Calculated properties

- TiNi2 (space group P63/mmc): MEAM (force field) lowest zone-centre optic mode frequency (negative when imaginary) 98.55 cm⁻¹